- 4H-SiC (P6_3mc), vacancy-Cl pair (V_C–Cl_C), 4H polytype, charge +2, spin 1/2, on the quasi-cubic site of C and the quasi-cubic site of C, about C1 symmetry, nucleus: C with 4 Si at 1.87 to 2.04 Å, 3.41 Å from the atom with the most spin: DD-PBE0 on HSE06 geometries isotropic HFCC for ¹³C 39.1 MHz, b(¹³C) (where A∥ = a + 2b) 4.20 MHz, N↑ − N↓ in the atom's Voronoi cell 0.047 electrons
- C (Fd-3m), Cl on C's site, charge -1, spin 1, about C2v symmetry, nucleus: C with 3 C at 1.48 to 1.49 Å and 1 Cl at 2.08 Å, with the most spin, mean of 2 alike: r2SCAN on HSE06 geometries (remark: in a test radical the isotropic part was over 25% off the all-electron value) isotropic HFCC for ¹³C 109 MHz, b(¹³C) (where A∥ = a + 2b) 34.2 MHz